Computed values

[r2SCAN] GdCrTeO6 (space group P-31c, No. 163): elastic shear modulus = 74 GPa, Young's modulus = 193 GPa
[r2SCAN] Mn4Ni15Sb (space group P4/mmm, No. 123): elastic shear modulus = 95 GPa, Young's modulus = 244 GPa
[r2SCAN+rVV10] Cd2GeSiP4 (space group I-4, No. 82): elastic shear modulus = 40 GPa, Young's modulus = 103 GPa
[r2SCAN] LaZr4N4 (space group I4/m, No. 87): elastic shear modulus = 109 GPa, Young's modulus = 271 GPa
[r2SCAN+rVV10] BaIn2P2 (space group P21/m): elastic shear modulus = 30 GPa, Young's modulus = 73 GPa
[r2SCAN+rVV10] Cd2ZnTe3 (space group Cc, No. 9): elastic shear modulus = 17 GPa, Young's modulus = 45 GPa
[r2SCAN+U] Sr2MnCl6 (space group P2_1/c, No. 14): elastic shear modulus = 13 GPa, Young's modulus = 35 GPa
[r2SCAN] PbGa4O7 (space group Pmn21): elastic shear modulus = 21 GPa, Young's modulus = 53 GPa